First-principles data

When NiAs-type platinum monobismuthide is calculated with r2SCAN, the density of states within about 0.2 eV of the Fermi energy is 0.442 states/eV per atom and the mean magnitude of the group velocity on the Fermi surface is 9.580 10⁵ m/s.
When Ni2In3 [P-3m1] (at 16 GPa) is calculated with PBE, the density of states within about 0.2 eV of the Fermi energy is 0.295 states/eV per atom.
We ran PBE on Cr2CN [P-6m2] (+2.4% biaxial strain in the (10-10) plane, other dimensions held) and found that its density of states within about 0.2 eV of the Fermi energy is 0.492 states/eV per atom.
We ran r2SCAN on Ca2SnPI3 [P4/mmm] (remark: doubtful: the k-mesh, or the interpolation on it, may be too coarse) and found that its density of states within about 0.2 eV of the Fermi energy is 0.039 states/eV per atom.
We ran SCAN on VW2Ge3Si3 [Cm] and found that its density of states within about 0.2 eV of the Fermi energy is 0.316 states/eV per atom.
We ran PBE+D3(BJ) on HfTe2 (hafnium ditelluride) [P-3m1] (+2.4% uniaxial strain along [0001], other dimensions held) and found that its density of states within about 0.2 eV of the Fermi energy is 0.296 states/eV per atom, its mean magnitude of the group velocity on the Fermi surface is 5.059 10⁵ m/s, its elastic strain energy is 2.446 meV atom⁻¹ and its stress along the uniaxial loading direction (positive for tension) is 1.049 GPa.
When TaWMo2 [P2/m] (-1% biaxial strain in the (001) plane) is calculated with r2SCAN, the density of states within about 0.2 eV of the Fermi energy is 0.387 states/eV per atom and the mean magnitude of the group velocity on the Fermi surface is 7.706 10⁵ m/s.
When AgIn4 [C2/m] is calculated with WC, the density of states within about 0.2 eV of the Fermi energy is 0.395 states/eV per atom.